Task: estimate the r2SCAN on r2SCAN+rVV10 geometries result for an N atom (in C2H6N; bonded to 2 C, and to 2 Mo of the surface) of reacted Mo(NtBu)2(NMe2)2 (split into C10H24MoN3 (on Mo) and C2H6N (on Mo)) on uncovered (110) face of molybdenum (adsorption density 0.65 nm⁻²) (remark: other products may be lower).
Answer: atoms-in-molecules (AIM) charge on N in the ground state -1.21 e, Bader charge of N with the core hole (hole charge included) -1.20 e and adsorbate Bader electron gain in the core-hole state (overstates charge transfer) 0.59

Q: What does RPBE//r2SCAN+rVV10 give for the reaction Hf* + F* + H(Me2amd)(g) → Hf(Me2amd)* + HF(g) (Me2amd = N,N'-dimethylacetamidinate) at a top Hf atom (originally bonded to already come out onto the surface, 6.3 Å from its site, and has 6 F) on F-terminated m-HfO₂(1̄11) (18.3 F nm⁻²) (rebuilt surface structure, A_cell = 1.31 nm²) (remark: not checked against measurements; the surface has many rebuilt forms, and lower ones may exist; the surface is metastable, as it has a lower form)?
A: The reaction energy of ligand uptake is 1.42 eV.

Q: What does r2SCAN+rVV10 give for the reaction O-H* + AlCl3 → O-AlCl2* + HCl (first ligand exchange) on OH-functionalized Si(100)-(2×1) with one OH/H pair on each dimer, identically oriented throughout the row (in-plane supercell area of 1.18 nm²)?
A: The d_Al–O (newly formed bond, final state) is 1.72 Å.

Task: estimate the ωB97X-D3(BJ) result for gaseous BMe2(SMe) (name: (methanethiolato)dimethylborane).
Answer: Hirshfeld charge on B 0.13 e, Hirshfeld charge on each CH3 ligand -0.06 e and Hirshfeld charge on the methanethiolato ligand -0.01 e